Simulation summary

[r2SCAN+D4] Bi6HgRh2 (R-3): magnetic moment = 0.00 μB/atom
[r2SCAN+U+rVV10] Fe3Na2O6 (P-1): magnetic moment = 0.00 μB/atom
[DFT-r2SCAN] Ru4Pt4Sb (Cmmm): magnetic moment = 0.00 μB/atom
[r2SCAN+U] F12Na5Ni2 (C2) (remark: the magnetic order is undecided): magnetic moment = 0.05 μB/atom